| Compound | Symmetry | Method | Result |
|---|---|---|---|
| MgNi4Zn | F-43m | DFT (r2SCAN) | net magnetic moment 0.00 μB per atom |
| YHf3Al8 | R3m | DFT (r2SCAN) | states at the Fermi level per eV per atom of its element (Y 4d) 0.72; states at the Fermi level per eV per atom of its element (Hf 5d) 0.91; states at the Fermi level per eV per atom of its element (Al 3p) 0.051 |
| Tb2Pd2In | P4/mbm | DFT (r2SCAN) | reflectance (450 nm) 48 %; reflectance (550 nm) 47 %; reflectance (633 nm) 51 %; reflectance (650 nm) 52 % |
| IrRhPdS₄ | Imma | DFT (r2SCAN) | permittivity at 633 nm (ε1) 10; permittivity at 633 nm (ε2) 13 |
| Bi₂ZnPd₉ | P4/mmm | DFT (r2SCAN) | electrons per atom (filled shells, Pd 4d) 9.4; band centre from the Fermi level (filled shells, Pd 4d) -2.59 eV; electrons per atom (filled shells, Zn 3d) 10; band centre from the Fermi level (filled shells, Zn 3d) -6.86 eV; electrons per atom (filled shells, Bi 6s) 1.7; band centre from the Fermi level (filled shells, Bi 6s) -11.19 eV |
| C₁₂H₁₁Br₄NO₂ | P2₁ | r2SCAN+rVV10 | mean Bader charge (C) 0.24 e; mean Bader charge (H) 0.06 e; mean Bader charge (O) -1.09 e; mean Bader charge (N) -1.27 e; mean Bader charge (Br) -0.03 e |
| vanadium(IV) carbonate | C2/c | r2SCAN+U | net magnetic moment 0.11 μB per atom |
| CdCa₃N | Pm3̄m | DFT (r2SCAN) | mean electron effective mass 0.44 electron masses |